Calculated properties

DFT (r2SCAN) run on MgPdAl2 (Cmcm) (remark: metallic, and in good metals electrons carry most of the heat) finished: bulk over shear modulus = 2.34, longitudinal sound speed = 5.79 km/s, transverse sound speed = 3.02 km/s, mean sound speed = 3.38 km/s, Debye temperature = 390 K, minimum lattice thermal conductivity = 0.99 W/(m K)